Ag2NiFeF7 in #74 by r²SCAN+U → distance to the convex hull 9 meV atom⁻¹, density 5.30 g/cm3
Sr3Ga3Ge2 in #63 by DFT-r2SCAN → resistivity–mean free path product along the worst axis 91.0 ×10⁻¹⁶ Ω m²
In2UBr4F2 in #12 by r²SCAN+rVV10 → electron m* at 16° relative to [10−1] 19 m₀, electron m* (∥ b) 37 m₀
Rb4Y3NpS8 in #166 by r²SCAN+rVV10 → sulfur 3p occupation number per atom 4.9, occupied S 3p band center relative to the valence band maximum -3.06 eV
TlHgCrF6 in P312 by r²SCAN+U → theoretical direct gap Eg^dir 2.74 eV, theoretical band gap with SOC 2.62 eV
C11H14N2O in #15 by r²SCAN+rVV10 → ⟨V_Bader⟩(C) 8.6 Å3, ⟨V_Bader⟩(H) 6.3 Å3, ⟨V_Bader⟩(O) 17.4 Å3, ⟨V_Bader⟩(N) 22.7 Å3
Sr2MnMoO6 in #15 by r²SCAN+U → distance to the convex hull 0.0 meV atom⁻¹, density 5.47 g/cm3 [lab value: Sr2MnMoO6 ((NH4)3FeF6 type, Fm-3m): density 5.516 g/cm³ (X-ray density)]
MgIn3Bi2 in #141 by r²SCAN+rVV10 → hyperbolic bandwidth 0.00 eV, absorptive part ε2 of the interband dielectric function averaged from 800 to 2500 nm 67
Sc2RhGe3 in #8 by DFT-r2SCAN → R at λ = 450 nm 54 %, R at λ = 550 nm 55 %, R at λ = 633 nm 55 %, R at λ = 650 nm 55 %
ZrCoIrZn in #216 by DFT-r2SCAN → zinc 3d occupation number per atom 10, occupied Zn 3d band center relative to the Fermi level -6.93 eV
Pd3Au2Ga8 in #65 by DFT-r2SCAN → palladium 4d occupation number per atom 9.3, occupied Pd 4d band center relative to the Fermi level -3.87 eV, gold 5d occupation number per atom 9.5, occupied Au 5d band center relative to the Fermi level -5.80 eV, gallium 4s occupation number per atom 1.2, occupied Ga 4s band center relative to the Fermi level -6.58 eV
Cu2ZnGaS4 in #121 by DFT-r2SCAN → K0 84 GPa
NaBaUN3 in #15 by DFT-HSE06 → theoretical Eg 2.04 eV
Li3DySe3 in #148 by DFT-r2SCAN → in-plane (ab) electron effective mass 0.86 m₀, electron effective mass along c 4.1 m₀
hexagonal Laves phase LuOs2 by DFT-r2SCAN → absorptive part of the interband relative permittivity at 3 eV 20, absorptive part of the interband relative permittivity at 5 eV 11
Y10OsAl3 in #194 by DFT-r2SCAN → E_f -0.29 eV atom⁻¹